First-principles data

Crystal & Symmetry & Case & Method & Specific surface energy [J/m2] \\
\hline
cubic NiAsSe(110) surface & P2$_{1}$3 & half a plane of Se termination above Ni$_{2}$AsSe & DFT-r2SCAN & 0.88 \\